Calculated properties

compound, space group, theory, result
Nb3FeB7, #63, r²SCAN, Nb 4d partial density of states at the Fermi level per eV per Nb atom 0.43; Fe 3d partial density of states at the Fermi level per eV per Fe atom 0.79; B 2p partial density of states at the Fermi level per eV per B atom 0.077
Li3Ce2MnS6, #12, r²SCAN, Ce 5d partial density of states at the Fermi level per eV per Ce atom 0.008; Ce 4f partial density of states at the Fermi level per eV per Ce atom 4.94; Mn 3d partial density of states at the Fermi level per eV per Mn atom 0.010; S 3p partial density of states at the Fermi level per eV per S atom 0.008
Sc3Ru2Si3, #63, r²SCAN, Sc 3d partial density of states at the Fermi level per eV per Sc atom 0.43; Ru 4d partial density of states at the Fermi level per eV per Ru atom 0.38; Si 3p partial density of states at the Fermi level per eV per Si atom 0.16
Sc2MgNbC, P4/mmm, r²SCAN, Sc 3d partial density of states at the Fermi level per eV per Sc atom 0.59; Nb 4d partial density of states at the Fermi level per eV per Nb atom 0.95; C 2p partial density of states at the Fermi level per eV per C atom 0.12